Computed values

AM05 gives orthorhombic CoIr5 (No. 38) (UUDD spin arrangement) a near-Fermi-level density of states (DOS, window half-width ≈ 0.4 eV) of 1.282 states/eV per atom and a max. atomic spin moment ms of 1.048 μ_B.

LDA gives monoclinic W5Te8 (No. 12) a near-Fermi-level density of states (DOS, window half-width ≈ 0.4 eV) of 0.599 states/eV per atom.

r²SCAN gives hexagonal ZnHf4C3 (No. 194) a near-Fermi-level density of states (DOS, window half-width ≈ 0.4 eV) of 0.277 states/eV per atom.

HSE predicts that trigonal TaHf2Cu6As6 (No. 162) has a near-Fermi-level density of states (DOS, window half-width ≈ 0.4 eV) of 0.256 states/eV per atom.

HSE predicts that La3Pd4Ga4 (Immm) (on the lattice of La3Pd4Si4) has a near-Fermi-level density of states (DOS, window half-width ≈ 0.4 eV) of 0.597 states/eV per atom.

GGA-PBEsol gives monoclinic Ga3Al5N6Sb2 (No. 8) a near-Fermi-level density of states (DOS, window half-width ≈ 0.4 eV) of 0.192 states/eV per atom.

GGA-PBEsol gives monoclinic Sn3Si3C4Ge2 (No. 8) (-1.6% (001) biaxial strain) a near-Fermi-level density of states (DOS, window half-width ≈ 0.4 eV) of 0.203 states/eV per atom, a strain energy per atom of 5.154 meV per atom and an avg. in-plane stress (+ = tension) of -2.914 GPa.

GGA-PBEsol predicts that orthorhombic AlIn2Sb3 (No. 63) (remark: doubtful: the cells may differ in a second way, such as a distortion that only some of them made, so their differences needn't come from the stated change) has a near-Fermi-level density of states (DOS, window half-width ≈ 0.4 eV) of 0.427 states/eV per atom.

PBEsol+SOC predicts that RuTiTaO6 (P42nm) has a near-Fermi-level density of states (DOS, window half-width ≈ 0.4 eV) of 0.355 states/eV per atom, a max. atomic spin moment ms of 0.743 μ_B and a magnitude of the largest atomic orbital magnetic moment of 0.044 μ_B.

rev-vdW-DF2 predicts that monoclinic CuInLaTeSe2 (No. 6) has a near-Fermi-level density of states (DOS, window half-width ≈ 0.4 eV) of 0.436 states/eV per atom.

r²SCAN gives orthorhombic GaIn5N4Sb2 (No. 25) a near-Fermi-level density of states (DOS, window half-width ≈ 0.4 eV) of 0.156 states/eV per atom.

GGA-PBEsol gives orthorhombic RuIr3O8 (No. 71) a near-Fermi-level density of states (DOS, window half-width ≈ 0.4 eV) of 0.465 states/eV per atom.

GGA-PBEsol gives orthorhombic PbSnGe2 (No. 26) a near-Fermi-level density of states (DOS, window half-width ≈ 0.4 eV) of 0.146 states/eV per atom.

GGA-PBEsol predicts that orthorhombic Ni4Co5WTa2 (No. 25) has a near-Fermi-level density of states (DOS, window half-width ≈ 0.4 eV) of 0.633 states/eV per atom.

r²SCAN+D4 predicts that trigonal LuBaP2O8 (No. 164) (-1% (0001) biaxial strain) has a near-Fermi-level density of states (DOS, window half-width ≈ 0.4 eV) of 0.763 states/eV per atom, a strain energy per atom of 1.479 meV per atom and an avg. in-plane stress (+ = tension) of -1.602 GPa.

HSE predicts that monoclinic Ni5Pt3Ge3Si5 (No. 8) (at 6 GPa) has a near-Fermi-level density of states (DOS, window half-width ≈ 0.4 eV) of 0.221 states/eV per atom.

HSE gives hexagonal GaRu3Ge2 (No. 191) (ordering with P6/mmm symmetry, 30% of pairs unlike) a near-Fermi-level density of states (DOS, window half-width ≈ 0.4 eV) of 0.681 states/eV per atom.

TASK gives PdNi6Au2In3 (P3m1) a near-Fermi-level density of states (DOS, window half-width ≈ 0.4 eV) of 0.741 states/eV per atom.

HSE gives rhombohedral Ni2CoVSi8 (No. 166) (at 6 GPa) a near-Fermi-level density of states (DOS, window half-width ≈ 0.4 eV) of 0.253 states/eV per atom.

BEEF-vdW predicts that hexagonal Al3CuLiNiY3 (No. 190) (+2.4% biaxial strain in (0001), no Poisson relaxation) has a near-Fermi-level density of states (DOS, window half-width ≈ 0.4 eV) of 0.808 states/eV per atom.

AM05 gives orthorhombic NbTa2TiO8 (No. 21) a near-Fermi-level density of states (DOS, window half-width ≈ 0.4 eV) of 0.387 states/eV per atom.

GGA-PBEsol gives hexagonal Sn2In3AlMn6Zr (No. 187) (antiferromagnetic order between adjacent (0001) planes) a near-Fermi-level density of states (DOS, window half-width ≈ 0.4 eV) of 1.005 states/eV per atom, a max. atomic spin moment ms of 2.296 μ_B and an energy relative to the FM-initialized state of 41.01 meV per Mn atom.

r²SCAN gives tetragonal Pt2CrV (No. 123) (remark: doubtful: the run may have ended in a false, metastable or unconverged electronic or spin state) a near-Fermi-level density of states (DOS, window half-width ≈ 0.4 eV) of 0.978 states/eV per atom, a degree of spin polarisation around EF of 31.11 % and a max. atomic spin moment ms of 3.098 μ_B.

GGA-PBEsol gives trigonal SnPtHf6 (No. 147) (+3% (0001) biaxial strain) a near-Fermi-level density of states (DOS, window half-width ≈ 0.4 eV) of 0.851 states/eV per atom, a strain energy per atom of 23.23 meV per atom and an avg. in-plane stress (+ = tension) of 6.044 GPa.

r²SCAN predicts that U2Co3Al (P63/mmc) has a near-Fermi-level density of states (DOS, window half-width ≈ 0.4 eV) of 1.363 states/eV per atom.

rev-vdW-DF2 predicts that trigonal Nb2TiPtS8 (No. 156) has a near-Fermi-level density of states (DOS, window half-width ≈ 0.4 eV) of 0.383 states/eV per atom.

r²SCAN predicts that orthorhombic Cu8AuPd5 (No. 38) (at 2.5 GPa) has a near-Fermi-level density of states (DOS, window half-width ≈ 0.4 eV) of 0.373 states/eV per atom.

rVV10 gives monoclinic Re2W2S7Te (No. 6) a near-Fermi-level density of states (DOS, window half-width ≈ 0.4 eV) of 0.486 states/eV per atom, an arithmetic mean of the Voigt and Reuss shear moduli of 28.67 GPa, a VRH Young's modulus of 71.91 GPa and a νH of 0.254.

LDA predicts that cubic SnTe2 (No. 205) (initial structure: pyrite) (remark: doubtful) has a near-Fermi-level density of states (DOS, window half-width ≈ 0.4 eV) of 0.555 states/eV per atom.

r²SCAN gives PbGe13Si2 (P3m1) a near-Fermi-level density of states (DOS, window half-width ≈ 0.4 eV) of 0.082 states/eV per atom.

r²SCAN predicts that rhombohedral Al7Pd2Y3 (No. 166) (+2% strain along the [0001] axis, no transverse cell relaxation) has a near-Fermi-level density of states (DOS, window half-width ≈ 0.4 eV) of 0.442 states/eV per atom, a strain energy per atom of 4.515 meV per atom and a uniaxial stress (+ tensile, − compressive) of 3.838 GPa.

r²SCAN gives Zr5VC6 (C2/m) (-2.25% biaxial strain in the (001) plane, other dimensions held) a near-Fermi-level density of states (DOS, window half-width ≈ 0.4 eV) of 0.249 states/eV per atom, a strain energy per atom of 24.37 meV per atom and an avg. in-plane stress (+ = tension) of -14.57 GPa.